DFT results

crystal & system & method & remark & result \\
\hline
isolated neutral F–Ar atom pair & pair energy minus the sum of the isolated-atom energies, lowest state found & scalar-relativistic MP2 & not checked against measurements & E_int at R = 0.35 Å 1063.1 eV; E_int at R = 0.4 Å 776.9 eV; E_int at R = 0.45 Å 588.0 eV; E_int at R = 0.5 Å 450.4 eV; E_int at R = 0.6 Å 254.7 eV; E_int at R = 0.7 Å 143.2 eV \\
isolated neutral B–Au atom pair & pair energy minus the sum of the isolated-atom energies, lowest state found & scalar-relativistic MP2 & not checked against measurements & E_int at R = 1.1 Å 23.61 eV; E_int at R = 1.2 Å 12.50 eV; E_int at R = 1.3 Å 5.514 eV; E_int at R = 1.4 Å 1.132 eV; E_int at R = 1.5 Å -1.549 eV; E_int at R = 1.6 Å -3.094 eV \\
isolated neutral Ne–Co atom pair & pair energy minus the sum of the isolated-atom energies, lowest state found & scalar-relativistic CCSD(T) & not checked against measurements & E_int at R = 0.45 Å 730.2 eV; E_int at R = 0.5 Å 523.9 eV; E_int at R = 0.6 Å 290.5 eV; E_int at R = 0.7 Å 174.5 eV; E_int at R = 0.8 Å 109.9 eV; E_int at R = 0.9 Å 69.37 eV \\
an isolated pair of neutral B and Fe atoms & lowest electronic state found, relative to the separate atoms & scalar-relativistic PBE0 & not checked against measurements & E_int at R = 0.8 Å 48.58 eV; E_int at R = 0.9 Å 26.83 eV; E_int at R = 1 Å 14.47 eV; E_int at R = 1.1 Å 7.396 eV; E_int at R = 1.2 Å 3.266 eV; E_int at R = 1.3 Å 0.776 eV \\
an isolated pair of neutral He and S atoms & lowest electronic state found, relative to the separate atoms & scalar-relativistic PBE0 & not checked against measurements & E_int at R = 1.2 Å 3.048 eV; E_int at R = 1.3 Å 2.324 eV; E_int at R = 1.4 Å 1.951 eV; E_int at R = 1.5 Å 1.768 eV; E_int at R = 1.6 Å 1.689 eV; E_int at R = 1.8 Å 1.039 eV \\
isolated neutral Cu–La atom pair & pair energy minus the sum of the isolated-atom energies, lowest state found & scalar-relativistic r2SCAN & not checked against measurements; r2SCAN's free La atom has a configuration that isn't the lowest in CCSD(T) & E_int at R = 1 Å 151.8 eV; E_int at R = 1.1 Å 93.34 eV; E_int at R = 1.2 Å 58.38 eV; E_int at R = 1.3 Å 36.63 eV; E_int at R = 1.4 Å 22.72 eV; E_int at R = 1.5 Å 13.74 eV \\
isolated neutral Si–In atom pair & pair energy minus the sum of the isolated-atom energies, lowest state found & scalar-relativistic PBE0 & not checked against measurements & E_int at R = 0.25 Å 7417.5 eV; E_int at R = 0.3 Å 4930.9 eV; E_int at R = 0.35 Å 3432.6 eV; E_int at R = 0.4 Å 2417.5 eV; E_int at R = 0.45 Å 1737.9 eV; E_int at R = 0.5 Å 1280.8 eV \\
isolated neutral B–Zr atom pair & pair energy minus the sum of the isolated-atom energies, lowest state found & scalar-relativistic LDA & not checked against measurements & E_int at R = 0.4 Å 843.7 eV; E_int at R = 0.45 Å 609.9 eV; E_int at R = 0.5 Å 451.4 eV; E_int at R = 0.6 Å 262.2 eV; E_int at R = 0.7 Å 158.6 eV; E_int at R = 0.8 Å 95.54 eV \\
isolated neutral O–K atom pair & pair energy minus the sum of the isolated-atom energies, lowest state found & scalar-relativistic ωB97M-V & not checked against measurements & E_int at R = 0.35 Å 998.1 eV; E_int at R = 0.4 Å 726.6 eV; E_int at R = 0.45 Å 547.3 eV; E_int at R = 0.5 Å 418.1 eV; E_int at R = 0.6 Å 237.6 eV; E_int at R = 0.7 Å 132.4 eV \\
isolated neutral Be–N atom pair & pair energy minus the sum of the isolated-atom energies, lowest state found & scalar-relativistic ωB97M-V & not checked against measurements & E_int at R = 0.05 Å 5947.0 eV; E_int at R = 0.07 Å 3829.7 eV; E_int at R = 0.1 Å 2328.8 eV; E_int at R = 0.125 Å 1667.0 eV; E_int at R = 0.15 Å 1243.3 eV; E_int at R = 0.2 Å 742.4 eV \\
an isolated pair of neutral Cu and Pb atoms & lowest electronic state found, relative to the separate atoms & scalar-relativistic CCSD(T) & not checked against measurements & E_int at R = 0.8 Å 509.5 eV; E_int at R = 0.9 Å 315.7 eV \\
isolated neutral Be–Lu atom pair & pair energy minus the sum of the isolated-atom energies, lowest state found & scalar-relativistic ωB97M-V & not checked against measurements & E_int at R = 1 Å 39.33 eV; E_int at R = 1.1 Å 25.65 eV; E_int at R = 1.2 Å 17.24 eV; E_int at R = 1.3 Å 12.04 eV; E_int at R = 1.4 Å 8.750 eV; E_int at R = 1.5 Å 6.582 eV \\
isolated neutral La–Bi atom pair & pair energy minus the sum of the isolated-atom energies, lowest state found & scalar-relativistic LDA & not checked against measurements & E_int at R = 0.9 Å 605.8 eV; E_int at R = 1 Å 387.7 eV; E_int at R = 1.1 Å 253.9 eV \\
isolated neutral Pd–Sn atom pair & pair energy minus the sum of the isolated-atom energies, lowest state found & scalar-relativistic r2SCAN & not checked against measurements & E_int at R = 0.8 Å 636.2 eV; E_int at R = 0.9 Å 399.2 eV; E_int at R = 1 Å 256.8 eV; E_int at R = 1.1 Å 167.0 eV; E_int at R = 1.2 Å 108.1 eV; E_int at R = 1.3 Å 69.03 eV \\
isolated neutral Cl–Cs atom pair & pair energy minus the sum of the isolated-atom energies, lowest state found & scalar-relativistic ωB97M-V & not checked against measurements & E_int at R = 0.6 Å 966.9 eV; E_int at R = 0.7 Å 586.4 eV; E_int at R = 0.8 Å 380.9 eV; E_int at R = 0.9 Å 258.3 eV; E_int at R = 1 Å 178.7 eV; E_int at R = 1.1 Å 124.3 eV \\
isolated neutral Sn–Lu atom pair & pair energy minus the sum of the isolated-atom energies, lowest state found & scalar-relativistic ωB97M-V & not checked against measurements & E_int at R = 0.4 Å 7907.6 eV; E_int at R = 0.45 Å 5440.4 eV; E_int at R = 0.5 Å 3841.8 eV; E_int at R = 0.6 Å 2072.5 eV; E_int at R = 0.7 Å 1184.8 eV; E_int at R = 0.8 Å 695.4 eV \\
an isolated pair of neutral Si and Ca atoms & lowest electronic state found, relative to the separate atoms & scalar-relativistic Hartree-Fock & not checked against measurements & E_int at R = 0.15 Å 9949.4 eV; E_int at R = 0.2 Å 5709.8 eV; E_int at R = 0.25 Å 3605.3 eV; E_int at R = 0.3 Å 2471.4 eV; E_int at R = 0.35 Å 1765.1 eV; E_int at R = 0.4 Å 1247.1 eV \\
isolated neutral V–Hg atom pair & pair energy minus the sum of the isolated-atom energies, lowest state found & scalar-relativistic ωB97M-V & not checked against measurements & E_int at R = 2.2 Å 1.351 eV; E_int at R = 2.4 Å 0.417 eV; E_int at R = 2.6 Å 0.043 eV \\
isolated neutral Li–Mn atom pair & pair energy minus the sum of the isolated-atom energies, lowest state found & scalar-relativistic r2SCAN & not checked against measurements & E_int at R = 2.2 Å -0.077 eV; E_int at R = 2.4 Å -0.220 eV \\
isolated neutral Cr–Co atom pair & pair energy minus the sum of the isolated-atom energies, lowest state found & scalar-relativistic Hartree-Fock & not checked against measurements & E_int at R = 1.8 Å 4.651 eV; E_int at R = 2 Å 2.568 eV \\
isolated neutral He–Rh atom pair & pair energy minus the sum of the isolated-atom energies, lowest state found & scalar-relativistic CCSD(T) & not checked against measurements & E_int at R = 0.07 Å 10565.3 eV; E_int at R = 0.1 Å 6144.3 eV; E_int at R = 0.125 Å 4239.3 eV; E_int at R = 0.15 Å 3070.1 eV; E_int at R = 0.2 Å 1799.6 eV; E_int at R = 0.25 Å 1169.5 eV \\
isolated neutral F–Os atom pair & pair energy minus the sum of the isolated-atom energies, lowest state found & scalar-relativistic ωB97M-V & not checked against measurements; lacks spin-orbit coupling, which matters here & E_int at R = 0.8 Å 169.3 eV; E_int at R = 0.9 Å 98.66 eV; E_int at R = 1 Å 57.80 eV; E_int at R = 1.1 Å 32.93 eV; E_int at R = 1.2 Å 17.56 eV; E_int at R = 1.3 Å 8.240 eV \\
isolated neutral Cd–Ba atom pair & pair energy minus the sum of the isolated-atom energies, lowest state found & scalar-relativistic ωB97M-V & not checked against measurements & E_int at R = 0.8 Å 741.5 eV; E_int at R = 0.9 Å 468.6 eV; E_int at R = 1 Å 296.3 eV; E_int at R = 1.1 Å 190.3 eV; E_int at R = 1.2 Å 125.3 eV; E_int at R = 1.3 Å 84.52 eV \\
isolated neutral V–Cu atom pair & pair energy minus the sum of the isolated-atom energies, lowest state found & scalar-relativistic MP2 & not checked against measurements; less sure, as one determinant describes the pair poorly & E_int at R = 1.1 Å 43.89 eV; E_int at R = 1.2 Å 26.54 eV; E_int at R = 1.3 Å 16.23 eV \\
isolated neutral He–Sr atom pair & pair energy minus the sum of the isolated-atom energies, lowest state found & scalar-relativistic Hartree-Fock & not checked against measurements & E_int at R = 2.2 Å 0.747 eV; E_int at R = 2.4 Å 0.543 eV; E_int at R = 2.6 Å 0.411 eV; E_int at R = 2.8 Å 0.314 eV; E_int at R = 3 Å 0.239 eV; E_int at R = 3.25 Å 0.166 eV \\
isolated neutral Ne–Zn atom pair & pair energy minus the sum of the isolated-atom energies, lowest state found & scalar-relativistic Hartree-Fock & not checked against measurements & E_int at R = 2.8 Å 0.171 eV; E_int at R = 3 Å 0.105 eV \\
isolated neutral O–Kr atom pair & pair energy minus the sum of the isolated-atom energies, lowest state found & scalar-relativistic CCSD(T) & not checked against measurements & E_int at R = 0.45 Å 825.8 eV; E_int at R = 0.5 Å 613.1 eV; E_int at R = 0.6 Å 358.1 eV; E_int at R = 0.7 Å 215.1 eV; E_int at R = 0.8 Å 127.2 eV; E_int at R = 0.9 Å 74.12 eV \\
isolated neutral F–Ta atom pair & pair energy minus the sum of the isolated-atom energies, lowest state found & scalar-relativistic PBE0 & not checked against measurements; lacks spin-orbit coupling, which matters here & E_int at R = 0.8 Å 161.9 eV; E_int at R = 0.9 Å 93.78 eV; E_int at R = 1 Å 54.06 eV; E_int at R = 1.1 Å 30.06 eV; E_int at R = 1.2 Å 15.09 eV; E_int at R = 1.3 Å 5.729 eV \\
isolated neutral Te–Bi atom pair & pair energy minus the sum of the isolated-atom energies, lowest state found & scalar-relativistic CCSD(T) & not checked against measurements & E_int at R = 0.9 Å 609.0 eV; E_int at R = 1 Å 387.6 eV; E_int at R = 1.1 Å 249.1 eV \\
isolated neutral Si–Cd atom pair & pair energy minus the sum of the isolated-atom energies, lowest state found & scalar-relativistic r2SCAN & not checked against measurements & E_int at R = 0.2 Å 11873.3 eV; E_int at R = 0.25 Å 7301.0 eV; E_int at R = 0.3 Å 4842.9 eV; E_int at R = 0.35 Å 3373.6 eV; E_int at R = 0.4 Å 2377.7 eV; E_int at R = 0.45 Å 1704.8 eV \\
isolated neutral Cu–Pt atom pair & pair energy minus the sum of the isolated-atom energies, lowest state found & scalar-relativistic Hartree-Fock & not checked against measurements; lacks spin-orbit coupling, which matters here & E_int at R = 1 Å 165.5 eV; E_int at R = 1.1 Å 103.9 eV; E_int at R = 1.2 Å 66.03 eV; E_int at R = 1.3 Å 42.52 eV; E_int at R = 1.4 Å 27.44 eV; E_int at R = 1.5 Å 17.37 eV \\
isolated neutral F–Ca atom pair & pair energy minus the sum of the isolated-atom energies, lowest state found & scalar-relativistic PBE0 & not checked against measurements & E_int at R = 0.125 Å 9156.6 eV; E_int at R = 0.15 Å 6725.3 eV; E_int at R = 0.2 Å 3922.3 eV; E_int at R = 0.25 Å 2454.1 eV; E_int at R = 0.3 Å 1632.2 eV; E_int at R = 0.35 Å 1146.8 eV \\